Calculated properties

Be2GeSiAs4 in I-4 by perturbation theory (r2SCAN) -> electronic relative permittivity εel provided to AMSET 10.4
ordered ReSe0.5S1.5 in P-1 by perturbation theory (r2SCAN) -> electronic relative permittivity εel provided to AMSET 11.3
Hg2MgTe3 in Imm2, temperature: 600, bands: hse06, carriers: electrons, doping: 19 by perturbation theory (r2SCAN) -> electronic relative permittivity εel provided to AMSET 9.4
half-Heusler AlLiSi by perturbation theory (r2SCAN) -> electronic relative permittivity εel provided to AMSET 13.3
ordered Mg0.25Cd0.75Se in P-43m, temperature: 600, bands: hse06, carriers: holes, doping: 19 by perturbation theory (r2SCAN) -> electronic relative permittivity εel provided to AMSET 5.7
SnGa4Sb2Se in I-42m by perturbation theory (r2SCAN) -> electronic relative permittivity εel provided to AMSET 15.5
Ga3CuP2Se2 in P-4m2, temperature: 600, bands: hse06, carriers: holes, doping: 19 by perturbation theory (r2SCAN) -> electronic relative permittivity εel provided to AMSET 9.4
Zn2GeS4 in I-4, temperature: 300, bands: hse06, carriers: electrons, doping: 19 by perturbation theory (r2SCAN) -> electronic relative permittivity εel provided to AMSET 5.7
K5AgI4 in I4/mmm by perturbation theory (r2SCAN) -> electronic relative permittivity εel provided to AMSET 3.2
ScYSe3 in Pnma, temperature: 600, bands: hse06, carriers: electrons, doping: 19 by perturbation theory (r2SCAN) -> electronic relative permittivity εel provided to AMSET 8.6
ScSbS3 in Pnma, temperature: 900, bands: hse06, carriers: holes, doping: 19 by perturbation theory (r2SCAN) -> electronic relative permittivity εel provided to AMSET 8.1
In3GaN4 in Cm by perturbation theory (r2SCAN) -> electronic relative permittivity εel provided to AMSET 8.2
Sn2SrO3 in Pnma by perturbation theory (r2SCAN) -> electronic relative permittivity εel provided to AMSET 6.0
AgGaGeS4 in P1 by perturbation theory (r2SCAN) -> electronic relative permittivity εel provided to AMSET 5.5
Ag2SrGeSe4 in I222 by perturbation theory (r2SCAN) -> electronic relative permittivity εel provided to AMSET 7.2
Bi2OSe2 in C2/m by perturbation theory (r2SCAN) -> electronic relative permittivity εel provided to AMSET 10.0
SnGa4Sb2Te in I-4, temperature: 600, bands: hse06, carriers: electrons, doping: 19 by perturbation theory (r2SCAN) -> electronic relative permittivity εel provided to AMSET 15.8
GaAgTeSe in I212121 by perturbation theory (r2SCAN) -> electronic relative permittivity εel provided to AMSET 8.8
Sn2Ca6NF in Fm-3m by perturbation theory (r2SCAN) -> electronic relative permittivity εel provided to AMSET 14.4
Cd2SiS4 in I-4, temperature: 600, bands: hse06, carriers: electrons, doping: 19 by perturbation theory (r2SCAN) -> electronic relative permittivity εel provided to AMSET 5.2
ZnBeSi2As4 in I-4 by perturbation theory (r2SCAN) -> electronic relative permittivity εel provided to AMSET 10.3
SiSe in Cmc21, temperature: 600, bands: hse06, carriers: holes, doping: 19 by perturbation theory (r2SCAN) -> electronic relative permittivity εel provided to AMSET 7.3
Sn2P2Se6 in P21/c by perturbation theory (r2SCAN) -> electronic relative permittivity εel provided to AMSET 10.0
ZrK2Se3 in Cmc21 by perturbation theory (r2SCAN) -> electronic relative permittivity εel provided to AMSET 4.4
tetragonal SiS2 in I-42d by perturbation theory (r2SCAN) -> electronic relative permittivity εel provided to AMSET 4.8
CdCu2SiSe3S in Cm by perturbation theory (r2SCAN) -> electronic relative permittivity εel provided to AMSET 8.0
Sr3P14 in P21/c by perturbation theory (r2SCAN) -> electronic relative permittivity εel provided to AMSET 7.1
MgGa2SnN4 in I-42m by perturbation theory (r2SCAN) -> electronic relative permittivity εel provided to AMSET 5.7
V2Mg3O8 in Cmce by perturbation theory (r2SCAN) -> electronic relative permittivity εel provided to AMSET 3.6
AlZn2AgTe4 in I-42m by perturbation theory (r2SCAN) -> electronic relative permittivity εel provided to AMSET 7.8
ZnBeGe2As4 in I-4 by perturbation theory (r2SCAN) -> electronic relative permittivity εel provided to AMSET 12.2
ordered ZnTe0.5S0.5 in I-42d, temperature: 300, bands: hse06, carriers: electrons, doping: 19 by perturbation theory (r2SCAN) -> electronic relative permittivity εel provided to AMSET 6.8